r2SCAN meta-GGA gives monoclinic FeSbTe [P2_1/c, No. 14] an average volume per atom of 21.4 Å³/atom.